Simulation summary

Q: What does r2SCAN meta-GGA give for ScCrCo2Sb2 (space group Pmn2_1, #31)?
A: The mean Bader basin volume (Sc) is 11.1 Å³, the mean Bader basin volume (Cr) is 12.7 Å³, the mean Bader basin volume (Co) is 15.5 Å³ and the mean Bader basin volume (Sb) is 26.0 Å³.